DFT results

Task: estimate the r²SCAN+rVV10 result for Mg-Sn co-doped wurtzite AlN with 8.33% Mg and 8.33% Sn on the cation sites (stress-free, one quasi-random Al40Mg4Sn4N48 cell, lowest unconstrained path found for polarization reversal in 48 formula units).
Answer: volume per cation site (at the transition state) 22.16 Å³, c/a ratio (at the transition state) 1.606 and theoretical band gap (at the transition state) 2.58 eV

Q: What does r²SCAN+rVV10 give for polar orthorhombic (Pca21) ZrO2 with Zn on 6.25% of the cation sites and Mo on 6.25% of the cation sites (stress-free, one quasi-random Zr28Zn2Mo2O64 cell, uniform polarization reversal with oxygen crossing the cation planes, through Pbcm)?
A: The volume per cation site (at the transition state) is 32.79 Å³ and the theoretical band gap (at the transition state) is 2.18 eV.

Task: estimate the r²SCAN+rVV10 result for wurtzite AlN with Ga on 16.7% of the cation sites and Lu on 16.7% of the cation sites (stress-free, one quasi-random Al32Ga8Lu8N48 cell, lowest unconstrained path found for polarization reversal in 48 formula units).
Answer: volume per cation site (at the transition state) 23.33 Å³, c/a ratio (at the transition state) 1.617 and theoretical band gap (at the transition state) 3.23 eV

Q: What does r²SCAN+rVV10 give for layered hexagonal GaN co-doped with 25 cat% Zn and 25 cat% Ge, held flat (stress-free, one quasi-random Ga24Zn12Ge12N48 cell)?
A: The volume per cation site is 22.28 Å³ and the c/a ratio is 1.423.

Task: estimate the r²SCAN+rVV10 result for Cd-substituted wurtzite ZnO (8.33% cation-site substitution) ((0001) film at +1% biaxial strain, one quasi-random Zn44Cd4O48 cell, uniform polarization reversal through the layered hexagonal structure).
Answer: volume per cation site (at the transition state) 22.44 Å³, c/a ratio (at the transition state) 1.456 and theoretical band gap (at the transition state) 1.25 eV

Task: estimate the r²SCAN+rVV10 result for N/Cl anion-codoped Pca21 ZrO2, N on 3.12% and Cl on 3.12% of the anion sublattice (stress-free, Zr32O60N2Cl2 cell, uniform polarization reversal with oxygen crossing the cation planes, through Pbcm).
Answer: volume per cation site (at the transition state) 33.95 Å³ and theoretical band gap (at the transition state) 3.94 eV

Q: What does r²SCAN+rVV10 give for polar orthorhombic (Pca21) HfO2 with Ba on 6.25% of the cation sites and compensating vacancies on 3.12% of the O sites ((001) film at 0% biaxial strain, one quasi-random Hf30Ba2O62 cell, uniform polarization reversal with oxygen crossing the cation planes, through Pbcm)?
A: The volume per cation site (at the transition state) is 33.31 Å³ and the theoretical band gap (at the transition state) is 4.05 eV.

Task: estimate the r²SCAN+rVV10 result for HfO2:Sn (Pca2₁, Sn on 6.25% of cation sites) ((111) film at +2% biaxial strain, one quasi-random Hf30Sn2O64 cell, uniform polarization reversal through the tetragonal structure) (remark: the tetragonal structure is distorted).
Answer: volume per cation site (at the transition state) 33.77 Å³ and theoretical band gap (at the transition state) 4.66 eV

Task: estimate the r²SCAN+rVV10 result for polar orthorhombic (Pca21) HfO2 with La on 6.25% of the cation sites and compensating vacancies on 1.56% of the O sites ((111) film at -2% biaxial strain, one quasi-random Hf30La2O63 cell, uniform polarization reversal through the tetragonal structure).
Answer: volume per cation site (at the transition state) 33.58 Å³ and theoretical band gap (at the transition state) 4.15 eV

Task: estimate the r²SCAN+rVV10 result for w-Zn0.67Mg0.33O with 4.17% Ce and 4.17% compensating vacancies on the cation sublattice (stress-free, one quasi-random Zn28Mg16Ce2O48 cell, lowest unconstrained path found for polarization reversal in 48 formula units).
Answer: volume per cation site (at the transition state) 23.02 Å³, c/a ratio (at the transition state) 1.332 and theoretical band gap (at the transition state) 1.59 eV

Q: What does r²SCAN+rVV10 give for HfO2:(Ba,W) in the polar Pca2₁ phase, on 3.12% and 3.12% of cation sites respectively (stress-free, one quasi-random Hf30BaWO64 cell, uniform polarization reversal with oxygen crossing the cation planes, through Pbcm)?
A: The volume per cation site (at the transition state) is 32.93 Å³ and the theoretical band gap (at the transition state) is 2.55 eV.

Task: estimate the r²SCAN+rVV10 result for layered hexagonal AlN co-doped with 25 cat% Be and 25 cat% Hf, held flat (stress-free, one quasi-random Al24Be12Hf12N48 cell).
Answer: volume per cation site 20.96 Å³ and c/a ratio 1.313

Q: What does r²SCAN+rVV10 give for wurtzite Al0.75Sc0.25N with 2.08% of the anions replaced by As (stress-free, one quasi-random Al36Sc12N47As cell, uniform polarization reversal through the layered hexagonal structure)?
A: The volume per cation site (at the transition state) is 21.67 Å³, the c/a ratio (at the transition state) is 1.272 and the theoretical band gap (at the transition state) is 1.78 eV.

Q: What does r²SCAN+rVV10 give for Mg:Hf0.5Zr0.5O2 in the antipolar Pbca phase, 6.25 cation% Mg, with compensating V_O on 3.12% of O sites (clamped to the polar phase's (111) plane at -2% biaxial strain, in its own lowest orientation, one quasi-random Hf15Zr15Mg2O62 cell)?
A: The volume per cation site is 32.52 Å³ and the mean in-plane stress (positive if tensile) is -7.1 GPa.

Q: What does r²SCAN+rVV10 give for rock salt AlN with P on 2.08% of the anion sites (stress-free, Al48PN47 cell)?
A: The volume per cation site is 16.75 Å³.

Task: estimate the r²SCAN+rVV10 result for wurtzite AlN with Hf on 6.25% of the cation sites and compensating vacancies on 2.08% of the cation sites ((0001) film at -1% biaxial strain, one quasi-random Al44Hf3N48 cell, lowest unconstrained path found for polarization reversal in 48 formula units).
Answer: volume per cation site (at the transition state) 21.37 Å³, c/a ratio (at the transition state) 1.645 and theoretical band gap (at the transition state) 3.07 eV

Q: What does r²SCAN+rVV10 give for Gd:HfO2 in the antipolar Pbca phase, 6.25 cation% Gd, with compensating V_O on 1.56% of O sites (clamped to the polar phase's (111) plane at 0% biaxial strain, in its own lowest orientation, one quasi-random Hf30Gd2O63 cell)?
A: The volume per cation site is 33.47 Å³ and the mean in-plane stress (positive if tensile) is 0.5 GPa.

Q: What does r²SCAN+rVV10 give for non-centrosymmetric orthorhombic Pca21 Hf0.5Zr0.5O2 with Se on 6.25% of the anion positions (stress-free, one quasi-random Hf16Zr16O60Se4 cell, uniform polarization reversal with the polar and spacer layers swapping roles)?
A: The volume per cation site (at the transition state) is 37.94 Å³ and the theoretical band gap (at the transition state) is 1.92 eV.

Task: estimate the r²SCAN+rVV10 result for HfO2 in the orthorhombic Pbcn structure with 6.25% Y on the cation sublattice and 1.56% charge-compensating vacancies on the O sublattice (clamped to the polar phase's (111) plane at +3% biaxial strain, in its own lowest orientation, one quasi-random Hf30Y2O63 cell).
Answer: volume per cation site 36.39 Å³ and mean in-plane stress (positive if tensile) 4.5 GPa

Q: What does r²SCAN+rVV10 give for zb-AlN:Be,Si with Be on 8.33% and Si on 8.33% of cation sites (stress-free, one quasi-random Al40Be4Si4N48 cell)?
A: The volume per cation site is 20.14 Å³.

Q: What does r²SCAN+rVV10 give for wurtzite AlN with Ga on 4.17% of the cation sites and La on 4.17% of the cation sites (stress-free, one quasi-random Al44Ga2La2N48 cell, lowest unconstrained path found for polarization reversal in 48 formula units)?
A: The volume per cation site (at the transition state) is 22.02 Å³, the c/a ratio (at the transition state) is 1.627 and the theoretical band gap (at the transition state) is 3.43 eV.

Task: estimate the r²SCAN+rVV10 result for layered hexagonal AlN co-doped with 8.33 cat% Mg and 8.33 cat% Zr, held flat (clamped to the wurtzite phase's (0001) plane at -1% biaxial strain, one quasi-random Al40Mg4Zr4N48 cell).
Answer: volume per cation site 19.46 Å³, c/a ratio 1.449 and mean in-plane stress (positive if tensile) -35.3 GPa

Q: What does r²SCAN+rVV10 give for Hf0.5Zr0.5O2:(Y,P) in the polar Pca2₁ phase, on 6.25% and 6.25% of cation sites respectively (stress-free, one quasi-random Hf14Zr14Y2P2O64 cell, uniform polarization reversal with oxygen crossing the cation planes, through Pbcm)?
A: The volume per cation site (at the transition state) is 33.12 Å³ and the theoretical band gap (at the transition state) is 4.11 eV.

Task: estimate the r²SCAN+rVV10 result for Li-Hf co-doped wurtzite GaN with 8.33% Li and 16.7% Hf on the cation sites (stress-free, one quasi-random Ga36Hf8Li4N48 cell, uniform polarization reversal through the layered hexagonal structure).
Answer: volume per cation site (at the transition state) 22.99 Å³, c/a ratio (at the transition state) 1.353 and theoretical band gap (at the transition state) 1.38 eV